DFT results

formula	space group	case	functional	remark	result
Pd3MgSc4	P4/mmm	-	r²SCAN	-	unscreened Drude plasma frequency ħω_p 4.62 eV; position of the lowest plasmon resonance 12.04 eV; Q_LSP (−ε′/ε″) at 633 nm 0.33; total solar absorptance of an opaque surface 42 %; visible light transmission (VLT) through a 10 nm film 49 %; width of the energy range where the principal components of Re ε differ in sign 0.00 eV
Sn7Te10	R-3m	119Sn Mössbauer spectrum	r2SCAN+rVV10	-	average isomer shift relative to CaSnO3 or SnO2 2.69 mm/s
Ni2EuSi2N	I4/mmm	-	r²SCAN	-	shortest Si–N bond length 1.73 Å; shortest Ni–Si bond length 2.26 Å; shortest Eu–N bond length 2.66 Å
Yb2Ba3O5Te	P4/mmm	-	r²SCAN	-	maximum spin moment within an atomic sphere 0.91 μ_B
Pd3NiCa2	R-3m	-	r²SCAN	-	modulus of elasticity in shear 42.5 GPa; Young's modulus of elasticity 112 GPa; Poisson's ratio 0.32; theoretical density 7.11 g/cm^3; bulk modulus 103 GPa; universal elastic anisotropy (AU) 0.30
TaTi5C5	C2/m	-	r²SCAN	metallic, and in good metals electrons carry most of the heat	B/G 1.39; compressional wave velocity 8.54 km/s; transverse wave speed cT 5.18 km/s; Debye-averaged speed of sound 5.72 km/s; θ_Debye 760 K; κL,min 2.1 W m⁻¹ K⁻¹
La3PS2	Immm	-	r2SCAN+rVV10	metallic, and in good metals electrons carry most of the heat	B/G 1.79; compressional wave velocity 5.18 km/s; transverse wave speed cT 2.93 km/s; Debye-averaged speed of sound 3.26 km/s; θ_Debye 328 K; κL,min 0.70 W m⁻¹ K⁻¹
NdNiGa4	Cmcm	-	r²SCAN	-	neodymium 5d density of states at the Fermi energy per eV per neodymium atom 0.43; nickel 3d density of states at the Fermi energy per eV per nickel atom 0.33; gallium 4s density of states at the Fermi energy per eV per gallium atom 0.052; gallium 4p density of states at the Fermi energy per eV per gallium atom 0.22